Computed values

compound; symmetry; case; method; remark; result
Rb5AuO2Te; P4/mmm, No. 123; constrained to the Rb5AgO2Te lattice; SevenNet-l3i5 (machine-learned potential); without LO-TO splitting; top optical phonon 534 cm⁻¹
MgCdSi2As4; I-4, No. 82; +2.4% strain along the [110] axis, no transverse cell relaxation; r2SCAN meta-GGA; -; static permittivity 12.6
Mg-Pt-Au compound Mg3Pt2Au; P4/mmm, No. 123; biaxially strained by -1.5% in the (110) plane; AM05; -; volume 15.7 Å³ per atom
zirconium vanadium oxide ZrVO4; Pc, No. 7; -; PET-OMat-S (machine-learned potential); without LO-TO splitting; top optical phonon 702 cm⁻¹